First-principles data

Calculations on orthorhombic Ag₃TaSe₂S₂ [Cmm2] with r2SCAN+rVV10 yield a shear modulus of 10.2 GPa, a Young's modulus of 26.9 GPa, a Poisson ratio of 0.32, a density of 5.38 g/cm³, a hydrostatic bulk modulus of 24.9 GPa and a universal anisotropy index of 2.2.

Calculations on orthorhombic Ni(O₂)F [C222₁] with r2SCAN+U yield a shear modulus of 45.5 GPa, a Young's modulus of 118 GPa, a Poisson ratio of 0.29, a density of 4.58 g/cm³, a hydrostatic bulk modulus of 91.2 GPa and a universal anisotropy index of 4.2.

Calculations on Ca2AuGa2 [C2/m] with r2SCAN yield a shear modulus of 24.3 GPa, a Young's modulus of 63.7 GPa, a Poisson ratio of 0.31, a density of 5.95 g/cm³, a hydrostatic bulk modulus of 55.5 GPa and a universal anisotropy index of 0.48.

With r2SCAN, we obtain for LaIrAs [P63/mmc] a shear modulus of 30.2 GPa, a Young's modulus of 83.6 GPa, a Poisson ratio of 0.38, a density of 10.1 g/cm³, a hydrostatic bulk modulus of 112 GPa and a universal anisotropy index of 1.0.